When AgAu3O4 (P-1) (P-1 order with 57% unlike pairs) is calculated with SevenNet-0 (machine-learned potential), the energy relative to the P-1 order with 46% unlike pairs is 11.05 meV/atom.